First-principles data

Within r2SCAN+rVV10, a surface Ta atom (bonded to 10 Ta, and to F of the adsorbate; 0.1 Å above the adsorbate-free surface's top heavy atom; one of 6 alike) beside reacted WF6 (split into F4W (on Ta) and 2 × F (on Ta)) on bare Ta(110) (coverage 0.81 per nm²) (remark: other products may be lower) is found to have a shortest bond length Ta-Ta of 2.79 Å, a longest bond length Ta-Ta of 3.30 Å and a bond length Ta-F (to the adsorbate) of 2.29 Å.